| crystal | space group | system | theory | remark | highest phonon wavenumber at q = 0 (without LO–TO splitting) [cm-1] |
|---|---|---|---|---|---|
| MnRh | Pm-3m | +2.4% biaxial strain in the (110) plane | CHGNet 0.3.0 (machine-learned potential) | without LO-TO splitting | 121 |